When Y(OH)2I (#11) is calculated with r2SCAN+rVV10, the G is 24.9 GPa, the Young's modulus of elasticity is 62.1 GPa, the lateral contraction ratio ν is 0.24, the ρ is 4.86 g/cm3, the bulk modulus is 32.8 GPa and the elastic anisotropy index Aᵁ is 2.1.
When Tb4Ir7Ge6 (#229) is calculated with DFT (r2SCAN), the G is 104 GPa, the Young's modulus of elasticity is 260 GPa, the lateral contraction ratio ν is 0.25, the ρ is 13.7 g/cm3, the bulk modulus is 172 GPa and the elastic anisotropy index Aᵁ is 0.06.
We ran DFT (r2SCAN) on Zr2Co2Ge2C (#12) and found that its G is 88.1 GPa, its Young's modulus of elasticity is 225 GPa, its lateral contraction ratio ν is 0.28, its ρ is 7.60 g/cm3, its bulk modulus is 166 GPa and its elastic anisotropy index Aᵁ is 0.51.
When HfRh5As (#123) is calculated with DFT (r2SCAN), the G is 101 GPa, the Young's modulus of elasticity is 263 GPa, the lateral contraction ratio ν is 0.30, the ρ is 12 g/cm3, the bulk modulus is 223 GPa and the elastic anisotropy index Aᵁ is 0.30.
When Sn2(SO4)F2·H2O (#14) is calculated with r2SCAN+rVV10, the G is 15.7 GPa, the Young's modulus of elasticity is 39.2 GPa, the lateral contraction ratio ν is 0.25, the ρ is 4.14 g/cm3, the bulk modulus is 24.7 GPa and the elastic anisotropy index Aᵁ is 0.82.
When Mg4HgS5 (#160) is calculated with DFT (r2SCAN), the G is 19.3 GPa, the Young's modulus of elasticity is 52.2 GPa, the lateral contraction ratio ν is 0.35, the ρ is 3.26 g/cm3, the bulk modulus is 59.4 GPa and the elastic anisotropy index Aᵁ is 1.3.
When Ba2PdZrO6 (#225) is calculated with DFT (r2SCAN), the G is 98.9 GPa, the Young's modulus of elasticity is 247 GPa, the lateral contraction ratio ν is 0.25, the ρ is 6.87 g/cm3, the bulk modulus is 165 GPa and the elastic anisotropy index Aᵁ is 0.09.
When AgGa5S8 (P-42m) is calculated with DFT (r2SCAN), the G is 23.2 GPa, the Young's modulus of elasticity is 59.2 GPa, the lateral contraction ratio ν is 0.28, the ρ is 3.88 g/cm3, the bulk modulus is 43.3 GPa and the elastic anisotropy index Aᵁ is 1.2.
When Sr2AuZn3Ge4 (#115) is calculated with DFT (r2SCAN), the G is 31.0 GPa, the Young's modulus of elasticity is 80.8 GPa, the lateral contraction ratio ν is 0.30, the ρ is 6.96 g/cm3, the bulk modulus is 67.7 GPa and the elastic anisotropy index Aᵁ is 0.06.
When CaMgGa6 (#25) is calculated with DFT (r2SCAN), the G is 15.2 GPa, the Young's modulus of elasticity is 41.7 GPa, the lateral contraction ratio ν is 0.37, the ρ is 5.08 g/cm3, the bulk modulus is 53.8 GPa and the elastic anisotropy index Aᵁ is 2.9.
We ran DFT (r2SCAN) on YMnNi4 (#216) and found that its G is 59.4 GPa, its Young's modulus of elasticity is 157 GPa, its lateral contraction ratio ν is 0.32, its ρ is 7.70 g/cm3, its bulk modulus is 147 GPa and its elastic anisotropy index Aᵁ is 0.09.
We ran r2SCAN+U on Ca4CoO6 (#167) and found that its G is 69.6 GPa, its Young's modulus of elasticity is 176 GPa, its lateral contraction ratio ν is 0.26, its ρ is 3.95 g/cm3, its bulk modulus is 124 GPa and its elastic anisotropy index Aᵁ is 0.17.
We ran DFT (r2SCAN) on PdCuIn (#107) and found that its G is 23.2 GPa, its Young's modulus of elasticity is 65.8 GPa, its lateral contraction ratio ν is 0.42, its ρ is 10.1 g/cm3, its bulk modulus is 132 GPa and its elastic anisotropy index Aᵁ is 31.
We ran DFT (r2SCAN) on Sc4AuPSe2 (#10) and found that its G is 41.3 GPa, its Young's modulus of elasticity is 107 GPa, its lateral contraction ratio ν is 0.30, its ρ is 5.77 g/cm3, its bulk modulus is 88.0 GPa and its elastic anisotropy index Aᵁ is 1.2.
We ran DFT (r2SCAN) on Ta4Ga2C (#55) and found that its G is 119 GPa, its Young's modulus of elasticity is 299 GPa, its lateral contraction ratio ν is 0.25, its ρ is 13.2 g/cm3, its bulk modulus is 201 GPa and its elastic anisotropy index Aᵁ is 0.14.
We ran DFT (r2SCAN) on Sc5CO5 (#12) and found that its G is 117 GPa, its Young's modulus of elasticity is 285 GPa, its lateral contraction ratio ν is 0.22, its ρ is 4.01 g/cm3, its bulk modulus is 170 GPa and its elastic anisotropy index Aᵁ is 0.08.
When NbPdAu (#62) is calculated with DFT (r2SCAN), the G is 81.3 GPa, the Young's modulus of elasticity is 215 GPa, the lateral contraction ratio ν is 0.33, the ρ is 13.4 g/cm3, the bulk modulus is 205 GPa and the elastic anisotropy index Aᵁ is 0.91.
We ran r2SCAN+rVV10 on BiCu3O2(SeO3)2Cl (Pmmn) and found that its G is 27.7 GPa, its Young's modulus of elasticity is 72.9 GPa, its lateral contraction ratio ν is 0.32, its ρ is 5.50 g/cm3, its bulk modulus is 62.3 GPa and its elastic anisotropy index Aᵁ is 0.34. As measured, BiCu3O2(SeO3)2Cl (Pmmn) has a density of 5.42 g/cm³ (francisite, calculated from X-ray cell).
We ran DFT (r2SCAN) on LaSi2P6 (#36) and found that its G is 40.8 GPa, its Young's modulus of elasticity is 101 GPa, its lateral contraction ratio ν is 0.24, its ρ is 3.34 g/cm3, its bulk modulus is 64.7 GPa and its elastic anisotropy index Aᵁ is 0.27.
We ran DFT (r2SCAN) on Sc4Cu2AuZn (R-3m) and found that its G is 44.1 GPa, its Young's modulus of elasticity is 115 GPa, its lateral contraction ratio ν is 0.30, its ρ is 6.57 g/cm3, its bulk modulus is 96.2 GPa and its elastic anisotropy index Aᵁ is 0.61.
We ran DFT (r2SCAN) on RhIr3 (#139) and found that its G is 221 GPa, its Young's modulus of elasticity is 549 GPa, its lateral contraction ratio ν is 0.24, its ρ is 20.1 g/cm3, its bulk modulus is 356 GPa and its elastic anisotropy index Aᵁ is 0.22.
We ran DFT (r2SCAN) on CrSbS (#198) and found that its G is 54.6 GPa, its Young's modulus of elasticity is 134 GPa, its lateral contraction ratio ν is 0.23, its ρ is 5.67 g/cm3, its bulk modulus is 81.5 GPa and its elastic anisotropy index Aᵁ is 0.15.
When Hf4WZn3 (#123) is calculated with DFT (r2SCAN), the G is 63.6 GPa, the Young's modulus of elasticity is 165 GPa, the lateral contraction ratio ν is 0.29, the ρ is 12.6 g/cm3, the bulk modulus is 132 GPa and the elastic anisotropy index Aᵁ is 0.71.
When SrMgAu2Al (#119) is calculated with DFT (r2SCAN), the G is 20.8 GPa, the Young's modulus of elasticity is 56.5 GPa, the lateral contraction ratio ν is 0.36, the ρ is 7.88 g/cm3, the bulk modulus is 67.1 GPa and the elastic anisotropy index Aᵁ is 0.64.